Computed values

Au on Si's site next to N on Si's site in diamond cubic Si (Fd-3m) (charge +1, spin 1/2, about C1 symmetry) was studied in PBEsol on HSE06 geometries, where its net spin on all the Au atoms equals 0.15 electrons, its net spin on all the N atoms equals 0.01 electrons and its net spin on all the Si atoms equals 0.84 electrons.